orthorhombic CdZn3SeTeS2 (space group Pmm2) by hybrid DFT (HSE06) → mean electron mass 0.16 m_e
BeCu2SnTe4 (space group I-4), -0.8% uniaxial strain along [100] by DFT (r2SCAN) → volume 27.0 Å³/atom
MgCdSn2P2As2 (space group P1), +3% uniaxial strain along [100] by PET-OMat-S (machine-learned potential) → energy relative to the unstrained cell 3.567 meV/atom, uniaxial stress, positive in tension 1.419 GPa
tetragonal BeZnSn2As4 (space group I-4), same cell size and shape as BeCdSn2As4 by hybrid DFT (HSE06) → computed smallest direct gap 0.888 eV
orthorhombic K3H2F (space group Immm), 1.5 GPa by hybrid DFT (HSE06) → lowest optical phonon at the zone centre (negative if imaginary) 102.6 cm⁻¹
tetragonal Ti4Mn (space group I4/m) by SevenNet-l3i5 (machine-learned potential) → lowest optical phonon at the zone centre (negative if imaginary) 86.10 cm⁻¹
rhombohedral Y2Sc2AlN5 (space group R-3m) by r2SCAN+rVV10 → hole mass (harmonic mean over directions) 0.412 m_e
monoclinic Ba3RhO6 (space group C2/m) by DFT (PBEsol) (remark: not the ground state) → energy of formation -1.97 eV/atom